Computed values

Q: What does r2SCAN+rVV10 with PBEsol's Born charges and ε∞ give for Bi-substituted rutile TiO2 with interstitial hydrogen (8-f.u. supercell, 1 Bi_Ti, 1 H_i) (most stable configuration found, fully relaxed cell, P1 symmetry, parent rutile axes a ≤ b, monodomain response at 0 K and fixed strain) (remark: this method missed its lab check; the cell is polar, so this may be a frozen ferroelectric's response; undoped rutile TiO2 comes out much too soft)?
A: The ⟨ε_s⟩ is 59.5, the ε_s along a is 50.7, the b-axis static dielectric constant is 56.0 and the static permittivity parallel to the c axis is 71.6.

Q: What does DFT (LDA) give for P21/c-phase HfO2 with 6.25% of the cation sites taken by Ta and 3.12% of the anion sites taken by N (zero stress, one Hf30Ta2O62N2 special quasirandom structure (SQS))?
A: The direction-averaged clamped-strain static permittivity is 18.1, the smallest eigenvalue of the static ε_r tensor at zero strain change is 14.6, the middle principal static relative permittivity at fixed strain is 19.2 and the largest principal static dielectric constant at fixed strain is 20.6.